Calculated properties

formula, symmetry, theory, result
Li3Al2VO6, #12, r2SCAN+U, hull distance 21 meV per atom; ρ 3.66 g/cm³
Mg5ZrAu6, Immm, r2SCAN meta-GGA, absorption cross section per unit volume of a small sphere in water from 400 to 700 nm 17 μm²/μm³; absorption cross section per unit volume of a small sphere in water from 700 to 1350 nm 3.0 μm²/μm³
La2PdPt4Al3, #115, r2SCAN meta-GGA, La 5d contribution to N(E_F) in states per eV per La atom 0.51; La 4f contribution to N(E_F) in states per eV per La atom 0.072; Pd 4d contribution to N(E_F) in states per eV per Pd atom 0.20; Pt 5d contribution to N(E_F) in states per eV per Pt atom 0.18; Al 3p contribution to N(E_F) in states per eV per Al atom 0.37
SrRe2O8, #164, r2SCAN+rVV10, in-plane (ab) electron effective mass 1.8 m₀; electron effective mass along [001] 2.4 m₀